Cu(001)/4H-type SiC(11−20) stack | r2SCAN+rVV10 | separation between the metal and substrate slabs: 1.75 Å